Simulation summary

gaseous POBr2⁻, singlet, anion of: dibromooxophosphorus | ωB97X-D3(BJ) | zero-point energy correction 0.153 eV
gaseous GeH2Br2, name: dibromogermane | ωB97X-D3(BJ) | zero-point energy correction 0.497 eV | ω_min (harmonic) 101 cm⁻¹ | highest harmonic frequency 2238 cm⁻¹
gaseous Me2NNH2⁺, doublet, cation of: 1,1-dimethylhydrazine | ωB97X-D3(BJ) | zero-point energy correction 2.994 eV
gaseous HfCl4(NMe3)⁺, doublet, in loosely held pieces, cation of: tetrachloro(trimethylamine)hafnium | ωB97X-D3(BJ) | zero-point energy correction 3.411 eV
gaseous AlH2(OiPr)⁺, doublet, cation of: dihydrido(isopropoxo)aluminium | ωB97X-D3(BJ) | zero-point energy correction 2.972 eV
gaseous GeCl2⁻, doublet, anion of: germanium dichloride | ωB97X-D3(BJ) | zero-point energy correction 0.046 eV
gaseous GeCl2(OH2), name: aquadichlorogermanium | ωB97X-D3(BJ) | zero-point energy correction 0.744 eV | ω_min (harmonic) 133 cm⁻¹ | highest harmonic frequency 3841 cm⁻¹
gaseous GaMe2(nPr)⁺, doublet, cation of: dimethyl(propyl)gallium | ωB97X-D3(BJ) | zero-point energy correction 4.470 eV
gaseous RhCp(C2Me2), name: (2-butyne)(cyclopentadienyl)rhodium | ωB97X-D3(BJ) | zero-point energy correction 4.670 eV
gaseous CF3NO⁻, doublet, anion of: trifluoronitrosomethane | ωB97X-D3(BJ) | zero-point energy correction 0.534 eV | ω_min (harmonic) 122 cm⁻¹ | highest harmonic frequency 1334 cm⁻¹
gaseous Au(C2H4)⁻, singlet, in loosely held pieces, anion of: (ethylene)gold | ωB97X-D3(BJ) | zero-point energy correction 1.396 eV | ω_min (harmonic) 46 cm⁻¹ | highest harmonic frequency 3229 cm⁻¹
gaseous GeH2(NHMe2)⁻, doublet, in loosely held pieces, anion of: (dimethylamine)dihydridogermanium | ωB97X-D3(BJ) | zero-point energy correction 2.843 eV
gaseous BF3(NH3), name: amminetrifluoroboron | ωB97X-D3(BJ) | zero-point energy correction 1.431 eV | ω_min (harmonic) 135 cm⁻¹ | highest harmonic frequency 3608 cm⁻¹
gaseous Bi(SiH3)3⁻, doublet, anion of: tris(silyl)bismuth | ωB97X-D3(BJ) | zero-point energy correction 1.931 eV
gaseous CF3⁺, singlet, cation of: trifluoromethyl radical | ωB97X-D3(BJ) | zero-point energy correction 0.399 eV
gaseous MoH(CO)⁻, quintet, anion of: carbonylhydridomolybdenum | ωB97X-D3(BJ) (remark: a ground state's spin is unsure) | zero-point energy correction 0.294 eV | ω_min (harmonic) 128 cm⁻¹ | highest harmonic frequency 1839 cm⁻¹
gaseous NCl2Br, name: bromodichloroamine | ωB97X-D3(BJ) | zero-point energy correction 0.175 eV
gaseous BF3(SMe2), name: (dimethyl sulfide)trifluoroboron | ωB97X-D3(BJ) | zero-point energy correction 2.464 eV
gaseous HSCH2CH2SH, name: 1,2-ethanedithiol | ωB97X-D3(BJ) | zero-point energy correction 2.073 eV
gaseous Cr(acac)2⁺, quartet, cation of: bis(acetylacetonato)chromium | ωB97X-D3(BJ) | zero-point energy correction 6.205 eV
gaseous Ni(CO)2(NCMe)⁻, doublet, anion of: (acetonitrile)dicarbonylnickel | ωB97X-D3(BJ) | zero-point energy correction 1.655 eV
gaseous Mo(NtBu)2Br2⁻, doublet, anion of: dibromobis(tert-butylimido)molybdenum | ωB97X-D3(BJ) | zero-point energy correction 6.941 eV
gaseous Hf(NHMe)4, name: tetrakis(methylamido)hafnium | ωB97X-D3(BJ) | zero-point energy correction 5.823 eV
gaseous HfF4(CO)⁻, doublet, anion of: carbonyltetrafluorohafnium | ωB97X-D3(BJ) | zero-point energy correction 0.379 eV | ω_min (harmonic) 40 cm⁻¹ | highest harmonic frequency 1964 cm⁻¹
gaseous RhCp(C2H4)(CO)⁺, doublet, cation of: carbonyl(cyclopentadienyl)(ethylene)rhodium | ωB97X-D3(BJ) | zero-point energy correction 4.040 eV
gaseous Ir(O)H⁺, quartet, cation of: hydridooxoiridium | ωB97X-D3(BJ) | zero-point energy correction 0.253 eV
gaseous Mo(O2CH)3, name: tris(formato)molybdenum | ωB97X-D3(BJ) | zero-point energy correction 1.992 eV
gaseous Co(tmeda)⁻, triplet, in loosely held pieces, anion of: (tetramethylethylenediamine)cobalt | ωB97X-D3(BJ) | zero-point energy correction 6.098 eV
gaseous MoCl2(NMe2)⁺, triplet, cation of: dichloro(dimethylamido)molybdenum | ωB97X-D3(BJ) | zero-point energy correction 2.320 eV
gaseous Ti(C5Me5)(OMe)2⁺, singlet, cation of: dimethoxo(pentamethylcyclopentadienyl)titanium | ωB97X-D3(BJ) | zero-point energy correction 8.419 eV
gaseous SiF3(NH3)⁻, singlet, in loosely held pieces, anion of: amminetrifluorosilicon | ωB97X-D3(BJ) | zero-point energy correction 1.175 eV | ω_min (harmonic) 61 cm⁻¹ | highest harmonic frequency 3576 cm⁻¹
gaseous BCl2(NHMe), name: dichloro(methylamino)borane | ωB97X-D3(BJ) | zero-point energy correction 1.711 eV